LDA predicts that S4O15I2 (P1, triclinic) (remark: doubtful) has a calculated widest band gap in the vicinity of the Fermi level of 2.765 eV.

SevenNet-l3i5 (machine-learned potential) predicts that Ga4NiRu2La (R-3m, rhombohedral) has a volume per atom of 17 Å3/atom.